the surface reaction MoCl<sub>4</sub>(ads) + SiI<sub>3</sub>(ads) → MoCl<sub>3</sub>(ads) + SiClI<sub>3</sub>(ads) on Si-terminated Mo<sub>5</sub>Si<sub>3</sub>(110) was studied in rev-vdW-DF2 (remark: this method missed its lab check; a bond is so stretched that an adsorbate may be little more than its pieces; close to its periodic image, so may depend on the cell's size; the barrier may be far too high, as the path may not begin at the reactant's lowest pose; the path may not begin at the reactant's pose; only an estimate, as no saddle converged; further bonds break past the saddle), where its activation barrier from reactants adsorbed at infinite separation equals 2.34 eV.

Within r2SCAN, an In atom (bonded to 5 O; to 6 O without the defect; 1.89 Å from the defect) at an O vacancy (charge 0; the missing O was bonded to 2 In and 2 Ga; nearest metals Ga at 1.3 Å, In at 1.9 Å, In at 2.2 Å, Ga at 2.6 Å and Ga at 3.6 Å) in amorphous In-Ga-O with In:Ga = 1:1 (remark: not checked against measurements; a learned potential made the glass; with the core hole its sign may differ) is found to have an initial-state contribution to the In 1s binding energy shift from the average over In atoms in the defect-free film of -0.28 eV and an initial-state In 1s core-level shift (CLS) from the same atom's binding energy in the pristine structure of 0.26 eV.

Within HSE06, an O vacancy with added F near the interface of Al2O3 on As-terminated In0.5Ga0.5As(001) (2.8 Å into the amorphous Al2O3 from interface 1, the upper As-terminated (001) face of In0.5Ga0.5As against Al2O3) (remark: one site in one model) is found to have a net spin moment of the cell at charge +1 of 0.00 Bohr magnetons, a shortest bond length of the F atom, to Al, charge state +1 of 1.886 Å and an atomic charge of F in the intrinsic atomic orbital basis, charge state +1 of -0.47 e.

Within r²SCAN+rVV10, polar Pca2₁ HfO<sub>2</sub> containing Gd on 12.5% of cation sites together with compensating O-site vacancies on 3.12% of O sites ((001) film at 0% biaxial strain, one quasi-random Hf28Gd4O62 cell) is found to have a mean polar displacement of the anions from their fluorite sites of 0.245 Å.

a bilayer of GaSe-type GaInTe2 (Te-Ga-In-Te from the bottom) in AbbA BccB stacking (sites lettered from the bottom, anions in capitals) was studied in HSE06 on r²SCAN+rVV10 geometries (remark: not checked against measurements), where its valence-band maximum (VBM) energy referenced to the upper vacuum level, at a fraction 0.12 of the path from Γ to K equals -5.527 eV, its projected weight of the highest-energy valence band state on layer 1 from the bottom equals 41 %, its projected weight of the highest-energy valence band state on layer 2 from the bottom equals 59 %, its CBM at Γ vs. vacuum (top surface) equals -3.964 eV, its CBM weight on layer 1 from the bottom equals 65 % and its CBM weight on layer 2 from the bottom equals 35 %.

asymmetric coincidence boundary in fcc Ir (Σ27, 35.4°, (1 -4 1)∥(-11 -4 5)) with an O interstitial (site ranked 112 of 123 from the most stable by a learned potential, 1.06 solute atoms per nm²) was studied in PBEsol with spin–orbit coupling + Landauer transport (remark: the same calculation in r2SCAN missed its lab check on pure metals' clean boundaries), where its impurity-induced excess boundary resistance (resistance × area) equals 0.097 fΩ m², its RA equals 0.746 fΩ m², its average electron reflection coefficient, incident from the (1 -4 1) grain equals 59.2 %, its average electron reflection coefficient, incident from the (-11 -4 5) grain equals 58.9 % and its Landauer–Büttiker conductance per unit area equals 0.7915 ×10¹⁵ S/m².

Within r²SCAN molecular dynamics, the recoil ejection of MoF from the surface of initially adsorbate-free Mo(110) slab with F added at an areal density of 1.2 nm⁻² (kick along the outward normal to the group MoF as a whole with ligands that it shared with its neighbours, which has 10 Mo-Mo and 2 F-Mo bonds to the surface and whose Mo lies 1.48 Å below the highest atom, 0.84 nm² cell at 0 K, one trajectory after a recoil of 9.008 eV) is found to have a ΔE<sub>pot</sub>(t = 14.63 fs) of 1.24 eV, a ΔE<sub>pot</sub>(t = 29.58 fs) of 2.57 eV, a ΔE<sub>pot</sub>(t = 45.95 fs) of 3.95 eV, a ΔE<sub>pot</sub>(t = 62.73 fs) of 4.68 eV, a ΔE<sub>pot</sub>(t = 84.95 fs) of 6.03 eV and a ΔE<sub>pot</sub>(t = 111.1 fs) of 6.88 eV.

Within CCSD(T)//ωB97X-D3(BJ), the protolytic elimination of HF from RhClF5 + HCl to form RhCl2F4 in the gas phase (remark: the same calculation in ωB97M-V missed its lab check on transition metals' reaction enthalpies; a species has a lower, rearranged form) is found to have a ΔH<sub>r</sub>(T = 298 K) of -96.4 kJ mol⁻¹.

BDMADMS on bare Al(111) (coverage 0.91 per nm², intact) was studied in r²SCAN+rVV10, where its work function shift upon adsorption equals -1.45 eV.

Sc<sub>Si</sub> in low quartz (silica) was studied in r2SCAN, where its Bader charge of the Sc atom in charge state +3 equals 2.15 e.

the gas-phase dissociative electron attachment e⁻ + C5Me5H → C9H13 (SMILES CC1=C(C)C(C)=C(C)[CH]1) + CH3⁻ (parent molecule: pentamethylcyclopentadiene) was studied in CCSD(T)//ωB97X-D3(BJ) (remark: not checked against measurements), where its thermodynamic energy threshold E<sub>thr</sub> at 0 K equals 2.89 eV.

Within r2SCAN, an O atom (bonded to 1 Ga and 3 Zn; 3.84 Å from the defect) at an O vacancy (charge +2; the missing O was bonded to 4 Zn; nearest metals Zn at 1.9 Å, Zn at 2.2 Å, Zn at 2.4 Å, Zn at 2.7 Å and Zn at 2.9 Å) in a-InGaZnO (In:Ga:Zn = 1:1:2) (remark: such values missed their lab check; a learned potential made the glass) is found to have a nuclear quadrupole coupling constant C_Q of ¹⁷O of 2.91 MHz and a quadrupole asymmetry parameter η of 0.79.

Ge<sub>Zn</sub> in zinc telluride (space group F-43m) (in its lowest form at each charge) was studied in HSE06 (remark: not checked against measurements), where its (1+/0) donor level above the valence band equals 0.82 eV, its shift per unit pressure of the (+1/0) defect level measured from the valence band edge, E<sub>T</sub> − E<sub>V</sub> equals 20 meV/GPa and its d[E<sub>C</sub> − ε(+1/0)]/dP equals 89 meV/GPa.

Within r²SCAN ΔSCF on r²SCAN+rVV10 geometries, an As atom (bonded to 3 H, and to Ga of the surface) of intact adsorbed AsH3 on bare GaAs(110) surface (coverage 0.74 per nm²) (remark: not checked against measurements) is found to have a ΔBE(As 3d5/2) vs. gas-phase AsH<sub>3</sub> (reference As bonded to 3 H) of -0.79 eV, an initial-state part of BE(As 3d5/2) − BE(3d5/2 of As bonded to 3 H in AsH<sub>3</sub> gas) of 1.66 eV and an As 3d5/2 BE shift due to final-state effects, referenced to As with 3 bonded H neighbors in AsH<sub>3</sub> vapor of -2.45 eV.

the second transition state in the aqueous cleavage of the Ge-O bond of Ge(OH)3-OSiH3 (a cluster model of SiGe's oxide) by HF (2 further explicit waters, etchant at 1 mol/L, associative path; at this point: H transfer) was studied in B3LYP-D4/C-PCM, where its internuclear distance of the scissile Ge–O bond to the leaving group equals 1.944 Å and its modulus of the imaginary frequency ω<sub>i</sub> equals 510 cm-1.

the gas-phase conversion of SiF<sub>2</sub>(CH<sub>3</sub>)<sub>2</sub> to SiF<sub>3</sub>CH<sub>3</sub> via protonolysis by HF with release of CH<sub>4</sub> was studied in PBE0-D3(BJ)//ωB97X-D3(BJ), where its ΔH<sub>r</sub>(T = 298 K) equals -141.6 kJ mol⁻¹.

Within RPBE ΔSCF on r²SCAN+rVV10 geometries, a Ru atom (bonded to 4 C, and to 2 Ru and 2 Al of the surface) of intact adsorbed (benzene)(1,3-cyclohexadiene)ruthenium on bare RuAl(110) surface (coverage 1.00 per nm²) (remark: its lab check passed, but had no case like this; partly dissociated, with a bond stretched by over 18%; its calibration, in a metal, may not carry over; at best metastable, as a reacted form is lower; less sure for a transition metal in a compound) is found to have a Ru 3d5/2 BE (vs. E<sub>F</sub>, one-point calibration to experiment) of 279.45 eV.

The Mn<sub>Ga</sub>–Zn<sub>Ga</sub> complex in wurtzite gallium nitride (space group P6<sub>3</sub>mc) (charge 0, spin 3/2, about Cs symmetry, nucleus: Ga with 4 N at 1.91 to 2.00 Å, 3.2 Å from the atom with the most spin, mean of 2 alike) was studied in HSE06 (remark: the isotropic part lacks core polarization), where its Fermi contact term for ⁶⁹Ga equals 25.2 MHz and its anisotropic part (A∥ − a<sub>iso</sub>)/2 of the ⁶⁹Ga hyperfine interaction equals 1.49 MHz.

Within TASK on r²SCAN geometries, InSb (F-43m) with Sn replacing 3.12% of the Sb atoms (4.5×10²⁰ cm⁻³) (periodic array of neutral dopants, at the undoped r2SCAN+rVV10 lattice, no spin-orbit coupling) (remark: not checked against measurements) is found to have a valence-band shift ΔE<sub>v</sub> relative to the undoped crystal, aligned at the host cores of 0.099 eV, an unfolded spectral weight of the valence band maximum of 96 %, a Sn contribution to the valence band maximum of 4.5 %, a conduction-band shift ΔE<sub>c</sub> relative to the undoped crystal, aligned at the host cores of 0.067 eV, an unfolded weight at the conduction band edge E<sub>c</sub> of 99 % and a Sn contribution to the conduction band minimum of 1.2 %.

The etch step *Zr + *OH + HCl(g) + H2O(g) → *Zr-Cl + H2O(g) + H2O(g) (HCl turning OH into H2O, with H2O as the proton's relay) on hydroxylated monoclinic ZrO2(001), with 7.5 bridging OH per nm² (1.07 nm² cell) was studied in RPBE//r²SCAN+rVV10 (remark: not checked against measurements; a better way to the gas may need less), where its total desorption energy of the two gaseous products equals 0.65 eV.

Within r²SCAN+rVV10, a bilayer of boron phosphide on MoSSe (S-Mo-Se from the bottom) with its upper layer shifted 5/6 of the cell's long diagonal from AbA Ac stacking (sites lettered from the bottom, anions in capitals, strained to a common lattice, AbA Ba is at 1/3) (remark: not checked against measurements) is found to have a relative energy with respect to AbA Ba stacking of 7.72 meV per unit cell, a distance from the top atomic plane of the lower layer to the bottom atomic plane of the upper layer of 3.693 Å and a change in electrostatic potential from the bottom vacuum to the top vacuum of 860.8 mV.

The band of the Ge-P stretch of PH2 bonded to Ge (one mode per cell) at the reacting site after the step PH3(g) → PH2* + H* (at the two atoms of one dimer (bare Ge and bare Ge)) on Ge(001)-2×1 surface without adsorbates (2.6 nm² cell) was studied in PBEsol (remark: not checked against measurements; the product may have lower forms), where its IR band intensity per simulation cell (electric field along the surface normal) equals 1.3 km/mol.

Within r²SCAN on HSE06 geometries, the Ca<sub>Al</sub>–Mg<sub>Al</sub> complex in corundum (alumina) (charge -1, spin 1/2, about C1 symmetry, nucleus: O with 3 Al at 1.85 to 1.97 Å and 1 Mg at 2.21 Å, 2.16 Å from the atom with the most spin) (remark: in a test radical the isotropic part was over 25% off the all-electron value) is found to have an isotropic hyperfine parameter a for ¹⁷O of -80.0 MHz and an axial component of the ¹⁷O hyperfine tensor, (A∥ − A<sub>iso</sub>)/2 of -67.7 MHz.

Within ωB97M-V/SMD//B3LYP-D4, the aqueous Si(OSiH<sub>3</sub>)F<sub>2</sub>-OSiH<sub>3</sub> + F⁻ reaction (Si–O cleavage, SiO<sub>2</sub> cluster model) (4 further explicit waters, etchant at 1 mol/L, associative path) (remark: this method missed its lab check; in ωB97M-V/SMD it lies below a neighboring minimum, so is no barrier from that side) is found to have a Gibbs free energy of the fourth transition state (Si-O bond cleavage) relative to the separated reactants at 25 °C of 22.0 kJ mol⁻¹.